Calculated properties

| compound | symmetry | theory | result |
|---|---|---|---|
| Nb3Rh2Ir | P4/mmm | r2SCAN meta-GGA | imaginary part of the interband dielectric function at 0.5 eV 49; imaginary part of the interband dielectric function at 0.75 eV 29; imaginary part of the interband dielectric function at 1 eV 20; imaginary part of the interband dielectric function at 1.25 eV 15; imaginary part of the interband dielectric function at 1.5 eV 17; imaginary part of the interband dielectric function at 2 eV 32 |
| Sc3Ni4As4 | Immm | r2SCAN meta-GGA | imaginary part of the interband dielectric function at 0.5 eV 25; imaginary part of the interband dielectric function at 0.75 eV 27; imaginary part of the interband dielectric function at 1 eV 22; imaginary part of the interband dielectric function at 1.25 eV 21; imaginary part of the interband dielectric function at 1.5 eV 19; imaginary part of the interband dielectric function at 2 eV 19 |
| HfZn2Al5 | C2/m | r2SCAN meta-GGA | imaginary part of the interband dielectric function at 3 eV 24; imaginary part of the interband dielectric function at 5 eV 6.4 |
| Mg3PtIn | C2/m | r2SCAN meta-GGA | imaginary part of the interband dielectric function at 3 eV 10; imaginary part of the interband dielectric function at 5 eV 3.7 |